{"compound": "amorphous InGaZnO4 (cooled at 270 K/ps)", "system": "Zn atom (bonded to 4 O and 1 H; to 4 O without the defect; 2.02 Å from the defect) at interstitial H (charge -1; as H on metal; nearest metals Zn at 1.6 Å, Zn at 2.0 Å, In at 2.7 Å, Ga at 2.8 Å and Zn at 3.1 Å)", "method": "r²SCAN", "remark": "such values missed their lab check; a learned potential made the glass; usually not the lowest form at this charge; includes a lasting rearrangement of the glass", "QCC C_Q for Zn-67 [MHz]": -31.6, "η (EFG)": 0.33}
{"compound": "amorphous indium gallium zinc oxide with an atomic ratio of In:Ga:Zn = 1:1:2", "system": "Zn atom (bonded to 3 O at 1.82 to 2.04 Å), sample 4, generated by quenching, no defect introduced", "method": "LAK on r2SCAN geometries", "remark": "such values missed their lab check; a learned potential made the glass", "QCC C_Q for Zn-67 [MHz]": 48.2}
{"compound": "amorphous indium gallium zinc oxide with an atomic ratio of In:Ga:Zn = 1:1:4", "system": "Zn atom (bonded to 4 O at 1.90 to 2.10 Å) (the higher in coupling of 2 such), sample 2, generated by quenching, no defect introduced", "method": "r2SCAN with semicore states", "remark": "such values missed their lab check; a learned potential made the glass", "QCC C_Q for Zn-67 [MHz]": 30.7}
{"compound": "amorphous In-Ga-Zn oxide (In:Ga:Zn = 3:1:2)", "system": "Zn atom (bonded to 4 O at 1.97 to 2.05 Å), defect-free, quenched sample 2", "method": "r²SCAN", "remark": "such values missed their lab check; a learned potential made the glass", "QCC C_Q for Zn-67 [MHz]": 16.3, "η (EFG)": 0.86}
{"compound": "amorphous indium gallium zinc oxide with an atomic ratio of In:Ga:Zn = 1:2:1", "system": "Zn atom (bonded to 5 O at 1.88 to 2.32 Å), sample 2, generated by quenching, no defect introduced", "method": "r²SCAN", "remark": "such values missed their lab check; a learned potential made the glass", "QCC C_Q for Zn-67 [MHz]": -23.3, "η (EFG)": 0.30}
{"compound": "amorphous indium gallium zinc oxide with an atomic ratio of In:Ga:Zn = 5:1:6", "system": "Zn atom (bonded to 4 O at 1.88 to 2.04 Å), sample 1, generated by quenching, no defect introduced", "method": "LAK on r2SCAN geometries", "remark": "such values missed their lab check; a learned potential made the glass; the sign means little, as η is near 1", "QCC C_Q for Zn-67 [MHz]": -20.1}
{"compound": "amorphous indium gallium zinc oxide with an atomic ratio of In:Ga:Zn = 1:3:2", "system": "Zn atom (bonded to 4 O at 1.95 to 2.15 Å), sample 7, generated by quenching, no defect introduced", "method": "r²SCAN", "remark": "such values missed their lab check; a learned potential made the glass", "QCC C_Q for Zn-67 [MHz]": 21.5, "η (EFG)": 0.89}
{"compound": "amorphous indium zinc oxide with an atomic In:Zn ratio of 1:3", "system": "Zn atom (bonded to 4 O; to 5 O without the defect; 3.42 Å from the defect) at an O vacancy (charge 0; the missing O was bonded to 2 In and 2 Zn; nearest metals In at 1.4 Å, Zn at 2.1 Å, In at 2.7 Å, Zn at 3.2 Å and Zn at 3.3 Å)", "method": "r²SCAN", "remark": "such values missed their lab check; a learned potential made the glass; includes a lasting rearrangement of the glass", "QCC C_Q for Zn-67 [MHz]": -14.6, "η (EFG)": 0.65}
{"compound": "amorphous In-Ga-Zn oxide (In:Ga:Zn = 1:3:6)", "system": "Zn atom (bonded to 4 O; 3.62 Å from the defect) (the higher in coupling of 2 such) at interstitial H (charge +1; as a hydroxyl; nearest metals Zn at 2.2 Å, Zn at 2.4 Å, Zn at 2.4 Å, Ga at 2.6 Å and Zn at 2.8 Å)", "method": "LAK on r2SCAN geometries", "remark": "such values missed their lab check; a learned potential made the glass; includes a lasting rearrangement of the glass", "QCC C_Q for Zn-67 [MHz]": 32.0}
{"compound": "amorphous In-Zn oxide (In:Zn = 1:5)", "system": "Zn atom (bonded to 5 O; 3.51 Å from the defect) at interstitial H (charge +1; as a hydroxyl; nearest metals Zn at 2.4 Å, Zn at 2.5 Å, Zn at 2.5 Å, Zn at 2.6 Å and Zn at 2.7 Å)", "method": "HSE06 on r2SCAN geometries", "remark": "such values missed their lab check; a learned potential made the glass; includes a lasting rearrangement of the glass; the sign means little, as η is near 1", "QCC C_Q for Zn-67 [MHz]": -9.1}
{"compound": "amorphous indium gallium zinc oxide with an atomic ratio of In:Ga:Zn = 4:2:3", "system": "Zn atom (bonded to 5 O at 1.90 to 2.37 Å), sample 6, generated by quenching, no defect introduced", "method": "r²SCAN", "remark": "such values missed their lab check; a learned potential made the glass", "QCC C_Q for Zn-67 [MHz]": -25.6, "η (EFG)": 0.31}
{"compound": "amorphous gallium zinc oxide with an atomic Ga:Zn ratio of 2:1", "system": "Zn atom (bonded to 4 O; 3.63 Å from the defect) at an O vacancy (charge 0; the missing O was bonded to 3 Ga; nearest metals Ga at 1.6 Å, Ga at 1.7 Å, Ga at 2.4 Å, Ga at 2.8 Å and Zn at 3.1 Å)", "method": "LAK on r2SCAN geometries", "remark": "such values missed their lab check; a learned potential made the glass; includes a lasting rearrangement of the glass", "QCC C_Q for Zn-67 [MHz]": 25.1}